Calculated properties

Ta4V2C3 (P3m1), neutral Ta interstitial, 36-atom cell | HSE06 | density of states within about 0.4 eV of the Fermi energy: 0.327 states/eV per atom
Hf4Mn (I4/m) | r²SCAN+rVV10 | cell volume per atom: 19.4 Å³ per atom
ordered Hf0.5Zr0.5Se1.5Te0.5 (C2/m), Zr_Hf× center, 36-site supercell | HISS | theoretical largest gap near EF: 0.642 eV | theoretical ε(lowest unoccupied) − ε(highest occupied): 0.642 eV
Co4CuSe8(001) (F-43m), 9.8 Å slab | r²SCAN+rVV10 (remark: doubtful: it includes the strain energy of another functional's geometry) | surface energy σ: 0.63 J m-2
Hf2TiPt9 (P4/mmm) | r²SCAN+rVV10 | density of states within about 0.4 eV of the Fermi energy: 0.359 states/eV per atom
ZrTi3Fe4 (P4/mmm) | OFR2 (remark: doubtful) | density of states within about 0.4 eV of the Fermi energy: 0.530 states/eV per atom
MnGa4Al (I4/mcm), neutral O interstitial, 24-atom cell | MS1 (remark: doubtful) | net spin magnetisation per cell: 6.548 Bohr magnetons
FeSi-type PtAl, Si_Al center, 1-in-16 replacement | PBEsol | density of states within about 0.4 eV of the Fermi energy: 0.117 states/eV per atom
Sc2HfIr3(110) (P4/mmm), 8.8 Å slab | r²SCAN | ⟨dNN⟩: 2.717 Å | slab thickness d between the centres of the outermost atoms: 6.952 Å | minimum distance between any two atoms: 2.628 Å
PbBrI (Pnma), (110) surface, 10.0 Å film | HSE06 | VBM depth below vacuum: 6.66 eV
ferroelectric orthorhombic ZrO2, Ba_Zr center, 1-in-16 replacement | r²SCAN | theoretical largest gap near EF: 3.858 eV | theoretical ε(lowest unoccupied) − ε(highest occupied): 3.858 eV; vs expt.: undoped ZrO2 (phase not stated): band gap = 5.8 eV (indirect)
Sr2YS3 (P-3m1), v_Y× center, relative to the pure elements, supercell of 24 atoms | r²SCAN | E_form: 1.86 eV
Nb5Ir4Zn (P4/mmm), Sc_Nb center (site 2 of 3), 1-in-20 replacement | BEEF-vdW | density of states within about 0.4 eV of the Fermi energy: 0.833 states/eV per atom
ScPdCuNi3 (R3m) | PBEsol | ΔEf: -0.38 eV atom⁻¹
Y6GaTe5(010) (C2/m), 12.8 Å slab | r²SCAN | ⟨dNN⟩: 2.928 Å | slab thickness d between the centres of the outermost atoms: 11.20 Å | minimum distance between any two atoms: 2.748 Å
MgTi (P4/nmm), Sn_Mg center, 1-in-18 replacement | r²SCAN | substitution energy E_sub: -0.59 eV
CrP2, (100) thin film, slab thickness of about 7 Å | BEEF-vdW | vacuum work function: 4.89 eV
Sc4TiO4Se4 (C2/m) | MACE-MPA-0 (machine-learned potential) | ΔEf: -2.56 eV atom⁻¹
Nb5Fe4Si4 (I4/m), Nb_Si× center, relative to the pure elements, supercell of 26 atoms | r²SCAN | E_form: 4.43 eV
WCuAl(0001) (P3_112), 10.6 Å slab | optB88-vdW (remark: doubtful: it includes the strain energy of another functional's geometry) | surface energy σ: 1.65 J m-2
BaSrMgAs2 (Cmc21) | r²SCAN+SOC | theoretical E_gap: 1.26 eV
ordered Cd0.6Hg0.4Te(100) (Imm2), 4.6 Å slab | PBEsol | electron affinity χ: 3.53 eV
LaIn, (110) film, about 14 Å thick, with Ag for the outermost In | AM05 | density of states within about 0.2 eV of the Fermi energy: 0.736 states/eV per atom
Cu2CdSiS4 (I-42m) | HSE06 | theoretical E_gap: 2.30 eV; vs expt.: Cu2CdSiS4 (orthorhombic, Pmn21): band gap = 2.45 eV